1. Al (Fm-3m), step along [011] on the (100) surface, unreconstructed, one layer high, from the vicinal (7 -1 1) surface with terraces 9.9 Å wide, for the Al atom with 10 neighbours within 3.41 Å: GGA-PBEsol displacement u⊥ from the bulk lattice site (normal to the vicinal plane, positive outwards) 0.11 Å, average relative bond-length change Δd/d_bulk 0.7 %
2. layered hexagonal phase of AlN containing calcium at 16.7% and vanadium at 8.33% of the cation sites, constrained to stay flat, stress-free, one quasi-random Al36Ca8V4N48 cell: r2SCAN+rVV10 mean atomic charge of Al from Bader analysis 2.50 e, mean atomic charge of Ca from Bader analysis 1.39 e, mean atomic charge of V from Bader analysis 1.98 e, mean atomic charge of N from Bader analysis -2.27 e
3. wurtzite BeO, F_i center, in the lowest form on its migration path: r²SCAN (remark: a rival form or path lies close; not checked against measurements) defect relaxation volume in charge state -1 at EF = E_VBM 13.4 Å³, relaxation volume at charge -1, Fermi level at the bottom of the conduction band 5.5 Å³
4. bare Pt(111), reaction C2H5O* → C2H4O + H* at a full inhibitor layer of ethanol (bound by EtOH → C2H5O* + ½ H2; 4.2 per nm²), 1.67 nm² cell: transition-state theory on rev-vdW-DF2//r2SCAN+rVV10 (remark: r2SCAN+rVV10 missed its lab check on layers' densities and losses; other bonds change too) Arrhenius activation energy in the forward direction at 250 °C 0.76 eV, log10 of the forward rate constant in s⁻¹ at 250 °C 6.3, log10 kr (reverse reaction, kr in s⁻¹) at 250 °C 10.9, Arrhenius activation energy for product desorption into the gas phase at 250 °C 0.58 eV, base-10 logarithm of the product desorption rate constant in s⁻¹ at 250 °C 10.8
5. the gas-phase reaction NiBr → Ni + Br: ωB97M-V//PBE0-D3(BJ) (remark: a ground state's spin is unsure) bond dissociation enthalpy (BDE) at 298 K 318.0 kJ mol⁻¹, free energy change ΔG for the reaction at 298 K, 1 bar 289 kJ mol⁻¹, free energy change ΔG for the reaction at 500 K, 1 bar 269 kJ mol⁻¹, free energy change ΔG for the reaction at 700 K, 1 bar 248 kJ mol⁻¹
6. CH2CCCCH2 on Ru/Si-terminated RuSi(110) (CsCl prototype): detailed balance with unit sticking on optB88-vdW//rev-vdW-DF2 (remark: the same calculation in rev-vdW-DF2 missed its lab check on binding energies) log10 of the thermal desorption rate constant k_des in s⁻¹ at 200 °C -4.4, log10 of the thermal desorption rate constant k_des in s⁻¹ at 300 °C -0.3, log10 of the thermal desorption rate constant k_des in s⁻¹ at 400 °C 2.6
7. substrate-free HfO2 film with a thickness of 8 cation layers, cut parallel to the (011) plane of the polar Pca21 crystal, polar axis c, with 3 H2O taken up on each face per 37 Å² cell: r2SCAN on r2SCAN+rVV10 geometries (remark: not checked against measurements) energy of the parent bulk crystal relative to the bulk monoclinic (P21/c) phase 61.7 meV per cation
8. amorphous HfF4, reaction Hf* + F* + Hacac(g) → Hf(acac)* + HF(g) at a top Hf atom (originally bonded to 6 F), 1.39 nm² cell: rev-vdW-DF2//r2SCAN+rVV10 (remark: not checked against measurements; one site of one small amorphous model) ΔE of ligand uptake -0.79 eV
9. wurtzite Al0.75Sc0.25N with Ge on 12.5% of the cation sites and compensating vacancies on 4.17% of the cation sites, stress-free, one quasi-random Al28Sc12Ge6N48 cell: DFT-LDA ε⊥(0) relative to c at fixed strain 9.90, static dielectric tensor component ε33 at fixed strain 14.66
10. reaction Mo((CH3)3CN)2(N(CH3)2)2* → Mo((CH3)3CN)(N(CH3)2)2* + (CH3)3CN* on Mo(110) precovered with 1.1 (CH3)3CN per nm², 1.75 nm² cell: harmonic transition-state theory on rev-vdW-DF2 (remark: this method missed its lab check on clean surfaces' barriers; only an estimate, as no saddle converged; may be too fast, as any rise to the separated fragments isn't counted) log10 of the reactive sticking probability at 300 °C, assuming no blocking by the layer 0.0
11. the gas-phase reaction CH3CH(CH3)NC(CH3)NC(CH3)CH3 → CH3CHNC(CH3)NC(CH3)CH3 + CH3: a collision-limit estimate on CCSD(T)//PBE0-D3(BJ) with Lindemann falloff (remark: not checked against measurements) log10(k_max / s⁻¹) at 300 °C in 100 Pa N2, with k_max an upper bound on the rate constant -9.7
12. hexagonal intermetallic LiCaPb (No. 187), r2SCAN structure: HSE06 + Boltzmann transport with a constant relaxation time (remark: the same calculation in r2SCAN missed its lab check on Hall coefficients for a constant mean free path) ordinary Hall coefficient for B ∥ a and ωcτ ≪ 1 at 295 K (RH < 0 for electrons) 18.7 ×10⁻¹⁰ m³/C, low-field ordinary Hall coefficient RH at 295 K for B ∥ c 18.4 ×10⁻¹⁰ m³/C, orientationally averaged weak-field ordinary Hall coefficient at 295 K 18.6 ×10⁻¹⁰ m³/C
13. clean Si(001) 2×1, reaction PCl3(g) → PCl2* + Cl* (dissociative adsorption; the two halves go to opposite ends of two neighbouring dimers) at whichever two nearby dimer atoms give the lowest path (bare Si and bare Si), 2.36 nm² cell: RPBE//r2SCAN+rVV10 (remark: r2SCAN+rVV10 missed its lab check on barriers) surface reaction barrier from the adsorbed reactant, E_act 0.32 eV, ETS − E(separated reactants) 0.34 eV, activation energy of the reverse reaction 2.14 eV
14. fragmentation of an isolated FeBr2(CO)2 molecule into FeBr2(CO)⁻ and CO upon electron attachment: ωB97M-V//ωB97X-D3(BJ) (remark: not checked against measurements) 0 K thermochemical limit for the reaction -1.94 eV
15. gas-phase reaction Ti(OH)3 → Ti(OH)2 + OH: r2SCAN-D4//PBE0-D3(BJ) (remark: not checked against measurements) bond dissociation enthalpy (BDE) at 298 K 496.4 kJ mol⁻¹
16. gas-phase electron-impact dissociative ionization e + WCl5(NCO) → WCl4(NCO)⁺ + Cl + 2e: ωB97M-V//ωB97X-D3(BJ) (remark: not checked against measurements) 0 K thermochemical limit for the reaction 10.52 eV
17. gas-phase reaction CH3C(O)OH + SiH(NH2)3 → H2 + Si(NH2)3(OC(O)(CH3)), second reactant: a molecular model of a hydride on nitride; surface modeled: silicon nitride: transition-state theory with Eckart tunneling on r2SCAN-D4//ωB97X-D3(BJ) (remark: not checked against measurements) log10 of the bimolecular rate constant in cm³/(molecule·s) at 100 °C (high-pressure limit) -23.8, log10 of the bimolecular rate constant in cm³/(molecule·s) at 200 °C (high-pressure limit) -22.1, log10 of the bimolecular rate constant in cm³/(molecule·s) at 300 °C (high-pressure limit) -21.0, log10 of the bimolecular rate constant in cm³/(molecule·s) at 400 °C (high-pressure limit) -20.2
18. monoclinic InGaZnO4 (indium gallium zinc oxide) (No. 10), F_O–N_O center, Ga and Zn ordered in rows, charge +1, spin 1/2, on the O site with 2 Ga and 2 Zn at a mean 2.03 Å and the O site with 3 In and 1 Zn at a mean 2.12 Å, about Cs symmetry, nucleus: In with 5 O at 2.10 to 2.20 Å and 1 F at 2.30 Å, 3.3 Å from the atom with the most spin: PBEsol on HSE06 geometries (remark: the isotropic part lacks core polarization) isotropic hyperfine coupling constant a_iso for ¹¹⁵In -21.2 MHz, anisotropic ¹¹⁵In hyperfine interaction constant b (A∥ = a + 2b) 0.28 MHz
19. silicon incorporated at one Al lattice site 1.1 Å beneath the Al3Ti(110) surface (Al-terminated): r2SCAN+rVV10 on rescaled rev-vdW-DF2 geometries (remark: the same calculation in rev-vdW-DF2 missed its lab check on pure metals) substitutional energy of Si at the Al site (μ_Si and μ_Al from the pure solids) -0.16 eV, E_seg (vs. equivalent site 4.0 Å deep, negative when this site is preferred) 0.13 eV
20. a-SiBCN containing 8 at.% H (Si28B24N54C8H10 cell), reaction Si-N + NH3 → Si-NH2 + H-N of one molecule with one Si-N bond, at one 1.84 Å bond picked for a low transition state and for a low product, with the attacked Si bonded to 4 N, and the leaving N to 3 Si at angles of 108° and 129° to the bond, before the molecule comes: r2SCAN+rVV10 (remark: the glass is a bond-switching model) Bader charge on the attacked Si atom 3.05 e, net Bader charge on the departing N -2.28 e
21. non-crystalline Ta2O5 with 4.7 surface OH groups per square nanometer, HfCl4 adsorbed on a full inhibitor layer of (dimethylamino)trimethylsilane (bound by SiMe3(NMe2) + H* → SiC3H9* + C2H7N; 3.9 per nm²), 1.27 nm² cell: transition-state theory on r2SCAN+rVV10 (remark: not checked against measurements; one patch of a glass that a learned potential made; the slab has a lower form; with estimated vibrations) log10 of the first-order rate constant for molecular desorption in s⁻¹ at 150 °C 12.9
22. low-density a-SiO2, one NH3 molecule: PBE0-D3(BJ) on r2SCAN+rVV10 geometries (remark: not checked against measurements; the glass is a bond-switching model) binding energy at the deepest site in the host (free gas as zero, negative if bound, median across 5 cells) -0.75 eV
23. HfSiO4 (I41/amd), F on O's site next to Si on Hf's site, charge -1, C1 symmetry: r²SCAN d(F–Si) at the defect 1.614 Å, net spin magnetic moment 0 Bohr magnetons
24. CH3CHCHC(CH3)O adsorbed on Co/Si-terminated CoSi2(110): rev-vdW-DF2 shortest interfacial C–Co bond, adsorbate C to surface Co 2.15 Å, shortest interfacial C–Si bond, adsorbate C to surface Si 1.94 Å, shortest interfacial O–Si bond, adsorbate O to surface Si 1.69 Å, longest C-C bond length in the adsorbate 1.52 Å, internal C-O bond length of the adsorbate 1.44 Å
25. zinc-blende Si0.5Ge0.5, Re_Si center, an ordered alloy, charge -1: r²SCAN (remark: such values missed their lab check; one k-point can split like atoms by about 0.3 eV; the frozen core may make Si's shifts 10 to 20% too large) average change in silicon 2p binding energy from its perfect-crystal value for 12 atoms 3.9 Å from the defect center (initial-state approximation) -0.33 eV
26. (2×2)-O_fcc/Ir(111) at θ_O = 0.25, reacted hexafluorobutadiene (split into F (on Ir) and C4F5 (on Ir and O)), coverage 0.98 per nm²: r2SCAN on r2SCAN+rVV10 geometries (remark: other products may be lower) WF after adsorption 6.34 eV
27. Rh (Fm-3m), Mo migration by the vacancy mechanism, path: the lowest for long-range travel, on Rh's site, paired with a vacancy of Rh: r²SCAN (remark: the same calculation in PBEsol missed its lab check) pressure derivative of the migration barrier, dE_m/dP 2.2 Å³, dE_m/dε for in-plane biaxial strain, (111) plane (ε > 0 in tension, min. over orientations) -61 meV/%, rate of change of the diffusion barrier with equibiaxial tensile strain in the (111) plane, highest value over orientations -52 meV/%, smallest signed change in migration barrier per unit tensile strain over all orientations, uniaxial stress along [100] -104 meV/%, maximum strain derivative of the migration barrier over orientations, uniaxial stress along [100] (tensile strain positive) 30 meV/%
28. atomic Br adsorbed on Mo/Si-terminated tetragonal MoSi2(110): rev-vdW-DF2 (remark: this method missed its lab check on binding energies) harmonic Gibbs free energy of adsorption at 10 Pa and 200 °C -2.34 eV, harmonic Gibbs free energy of adsorption at 10 Pa and 300 °C -2.14 eV, harmonic Gibbs free energy of adsorption at 10 Pa and 400 °C -1.94 eV
29. interstitial H at the interface between SiO2 and Si0.5Ge0.5(001) strained to the Si lattice, 5.6 Å into the amorphous SiO2 from interface 1, bonded to 1 O at charge +1, bonded to 1 Si at charge -1: HISS (remark: one site in one model; its depth differs with its charge; the same calculation in HSE06 missed its lab check) +1/-1 CTL relative to the Si0.5Ge0.5 VBM 0.64 eV
30. interstitial H near the SiO2/4H-SiC interfaces on both polar faces, 4.6 Å into the 4H-SiC from interface 1, the Si face, (0001), of 4H-SiC against SiO2, bonded to 1 C + 1 Si at charge +1, bonded to 3 Si at charge -1: HISS (remark: one site in one model; its depth differs with its charge; the same calculation in HSE06 missed its lab check) Fermi level above the 4H-SiC VBM at which charge states +1 and -1 have equal formation energy 2.11 eV
31. clean TiN(100) surface, reaction benzaldehyde → C7H5O* + H* (by C-H scission, with the H going to the surface's N), 1.16 nm² cell: r2SCAN+rVV10 (remark: not checked against measurements) reaction energy to the adsorbed products, relative to the separated reactants -0.31 eV
32. gas-phase dissociative electron attachment e⁻ + BBr3(OMe2) → BBr2(OMe2)⁻ (as loosely held pieces) + Br: B2GP-PLYP-D3(BJ)//ωB97X-D3(BJ) (remark: not checked against measurements) 0 K thermochemical limit for the reaction 3.04 eV